## W(C2H4)Cl4* fragmentation step giving WCl4* + C2H4* on an W(110) slab
harmonic transition-state theory on rev-vdW-DF2 results
remark: this method missed its lab check on barriers
200 °C forward rate constant, log10(k/s⁻¹): 6.1
300 °C forward rate constant, log10(k/s⁻¹): 7.3
400 °C forward rate constant, log10(k/s⁻¹): 8.2
300 °C reverse rate constant per site at unit coverages, log10(k/s⁻¹): 3.4

## khatyrkite (Al2Cu), rhodium substituting for aluminum
PBEsol results
remark: not checked against measurements
hydrostatic strain-induced shift in formation energy at ΔV/V = -1.5%: -57 meV
hydrostatic strain-induced shift in formation energy at ΔV/V = +1.5%: 56 meV
formation energy shift under -2% in-plane biaxial strain on (001): 23 meV
formation energy shift under +2% in-plane biaxial strain on (001): -116 meV
strain-induced shift in formation energy, uniaxial stress along [100], ε = -1%: 3 meV
strain-induced shift in formation energy, uniaxial stress along [100], ε = +1%: -18 meV

## SiMe3Cl adsorbed on bare cubic TaN(100), distorted, adsorbed as the whole molecule, 0.65 per square nanometre
vdW-DF2 results
remark: the thin slab distorts; the surface is metastable, as it has a lower form; at best metastable, as a reacted form is lower in r2SCAN+rVV10
shortest interfacial Cl-Ta bond, adsorbate Cl to substrate Ta: 2.94 angstrom

## SrTiO3/BaZrO3 superlattice (perovskite structure, (001) orientation), 2 and 2 cation planes in turn, stress-free, space group Pc, pseudocubic axes a ≤ b, single domain at 0 K and fixed strain
PBEsol results
remark: the same calculation in r2SCAN+rVV10 missed its lab check; the cell is polar, so this may be a frozen ferroelectric's response; omits the quantum motion that keeps real SrTiO3 non-polar
min. principal dielectric constant (static): 29.7
middle eigenvalue of the static dielectric tensor: 39.3
highest principal value of the static permittivity tensor: 54.2